{"formula": "karrooite (magnesium dititanate)", "case": "-1% biaxial strain in the (100) plane", "xc": "SCAN", "remark": "doubtful", "conduction-band effective mass [m_e]": 1.87}
{"formula": "rocksalt lead telluride", "xc": "PBEsol", "conduction-band effective mass [m_e]": 0.12, "measured": "electron mass = 0.21 m_e (halite, density-of-states)"}